{"formula": "SrCu₂O₂", "sg": "#141", "case": "(100) face", "xc": "r2SCAN meta-GGA", "remark": "may be polar", "specific surface energy [J/m2]": 0.95}